Calculated properties

Task: estimate the PBEsol result for AgRhS2 (R-3m).
Answer: m_e* 0.27 m_0